[r2SCAN meta-GGA] Ge5Se2Sn3Te6 (Cm), neutral Se-site vacancy (V_{Se}) (next to 3 Ge and 3 Sn), 48-atom supercell: calculated energy separation between the highest filled and lowest empty states = 0.034 eV